{"compound": "(113)-oriented Hf3CuSi3 surface", "space_group": "No. 12", "method": "r2SCAN meta-GGA", "γ_surf [J m-2]": 1.8}
{"compound": "(211)-oriented Ca2TiO4 surface", "space_group": "No. 139", "method": "r2SCAN meta-GGA", "γ_surf [J m-2]": 1.1}
{"compound": "(10-14)-oriented MnTi3V2(PO4)6 surface", "space_group": "No. 146", "method": "r²SCAN+U", "γ_surf [J m-2]": 0.7}
{"compound": "W2B3", "space_group": "Imm2", "system": "(015) surface", "method": "r2SCAN meta-GGA", "γ_surf [J m-2]": 2.9}
{"compound": "(101)-oriented AgAsO2 surface", "space_group": "No. 4", "method": "r2SCAN meta-GGA", "γ_surf [J m-2]": 0.2}
{"compound": "(001)-oriented Sc3Au5 surface", "space_group": "No. 123", "method": "r2SCAN meta-GGA", "γ_surf [J m-2]": 1.5}
{"compound": "(10-1)-oriented Ti3ON surface", "space_group": "No. 12", "method": "r2SCAN meta-GGA", "γ_surf [J m-2]": 1.6}
{"compound": "(111)-oriented PrCuGe2 surface", "space_group": "No. 63", "method": "r2SCAN meta-GGA", "γ_surf [J m-2]": 1.0}